First-principles data

Crystal	Theory	Remark	Thermodynamic threshold (T = 0 K) [eV]
the gas-phase dissociative electron attachment e⁻ + InH2Ph → InHPh + H⁻	r2SCAN-D4//ωB97X-D3(BJ)	not checked against measurements	2.25
the gas-phase dissociative ionization e⁻ + WOCl4(OMe2) → WOCl4 + Me2O⁺ + 2 e⁻	B2GP-PLYP-D3(BJ)//ωB97X-D3(BJ)	not checked against measurements	10.63
gas-phase EI fragmentation BCl₂I + e⁻ → [BClI]⁺ + Cl + 2e⁻	ωB97M-V//ωB97X-D3(BJ)	not checked against measurements	12.03
the gas-phase dissociative electron attachment e⁻ + LaBr3 → LaBr2 + Br⁻	r2SCAN-D4//ωB97X-D3(BJ)	not checked against measurements	1.34